formula, space group, functional, result
MgGaO(BO3), Pnma, r2SCAN, V_zz(Mg) 0.70 ×10²¹ V/m²; asymmetry parameter of the electric field gradient at Mg 0.77; abs(C_Q) for Mg 3.38 MHz; highest nuclear quadrupole resonance frequency of magnesium 0.928 MHz; V_zz(Ga) 4.86 ×10²¹ V/m²; asymmetry parameter of the electric field gradient at Ga 0.41
thallium zinc iodide Tl2ZnI4, "P21, #4", r2SCAN+rVV10, V_zz(Zn) 0.66 ×10²¹ V/m²; asymmetry parameter of the electric field gradient at Zn 0.57; abs(C_Q) for Zn 1.96 MHz; highest nuclear quadrupole resonance frequency of zinc 0.557 MHz
sodium strontium arsenide NaSrAs, "P-62m, #189", r2SCAN+rVV10, V_zz(Na) -0.48 ×10²¹ V/m²; asymmetry parameter of the electric field gradient at Na 0.59; abs(C_Q) for Na 1.20 MHz; highest nuclear quadrupole resonance frequency of sodium 0.633 MHz; V_zz(Sr) 5.67 ×10²¹ V/m²; asymmetry parameter of the electric field gradient at Sr 0.08
C26H24CoN10O4S4, "P-1, #2", r2SCAN+rVV10, V_zz(Co) -13.5 ×10²¹ V/m²; asymmetry parameter of the electric field gradient at Co 0.76; abs(C_Q) for Co 137 MHz; highest nuclear quadrupole resonance frequency of cobalt 27.5 MHz
PdNi3TiZr2As4, "Pm, #6", r2SCAN, V_zz(Ti) 3.49 ×10²¹ V/m²; asymmetry parameter of the electric field gradient at Ti 0.90; abs(C_Q) for Ti 20.8 MHz; highest nuclear quadrupole resonance frequency of titanium 4.08 MHz
ordered Mg0.5Zn0.5Te, "R3m, #160", r2SCAN+rVV10, V_zz(Mg) -0.017 ×10²¹ V/m²; asymmetry parameter of the electric field gradient at Mg 0.00; abs(C_Q) for Mg 0.079 MHz; highest nuclear quadrupole resonance frequency of magnesium 0.024 MHz; V_zz(Zn) -0.33 ×10²¹ V/m²; asymmetry parameter of the electric field gradient at Zn 0.00
yttrium zinc selenide Y6ZnSe5, "C2/m, #12", r2SCAN, V_zz(Zn) 0.61 ×10²¹ V/m²; asymmetry parameter of the electric field gradient at Zn 0.33; abs(C_Q) for Zn 1.79 MHz; highest nuclear quadrupole resonance frequency of zinc 0.527 MHz
rubidium neptunium tin selenide Rb2NpSnSe4, "P2/m, #10", r2SCAN+rVV10, V_zz(Sn) 1.98 ×10²¹ V/m²; asymmetry parameter of the electric field gradient at Sn 0.02
thorium plutonium selenide ThPu2Se3, "C2/m, #12", r2SCAN+rVV10, V_zz(Th) 3.48 ×10²¹ V/m²; asymmetry parameter of the electric field gradient at Th 0.51; abs(C_Q) for Th 262 MHz; highest nuclear quadrupole resonance frequency of thorium 75.0 MHz
LaRhGe3, I4mm, r2SCAN, V_zz(La) 0.82 ×10²¹ V/m²; asymmetry parameter of the electric field gradient at La 0.00; abs(C_Q) for La 4.09 MHz; highest nuclear quadrupole resonance frequency of lanthanum 0.877 MHz; V_zz(Rh) -3.66 ×10²¹ V/m²; asymmetry parameter of the electric field gradient at Rh 0.00
potassium magnesium hydride K4MgH6, "P4/mnc, #128", r2SCAN, V_zz(K) -3.32 ×10²¹ V/m²; asymmetry parameter of the electric field gradient at K 0.17; abs(C_Q) for K 4.84 MHz; highest nuclear quadrupole resonance frequency of potassium 2.43 MHz; V_zz(Mg) -1.62 ×10²¹ V/m²; asymmetry parameter of the electric field gradient at Mg 0.00
platinum indium germanide Pt2InGe2, "C2/m, #12", r2SCAN, V_zz(In) -23.3 ×10²¹ V/m²; asymmetry parameter of the electric field gradient at In 0.75; abs(C_Q) for In 434 MHz; highest nuclear quadrupole resonance frequency of indium 68.9 MHz; V_zz(Ge) 5.95 ×10²¹ V/m²; asymmetry parameter of the electric field gradient at Ge 0.65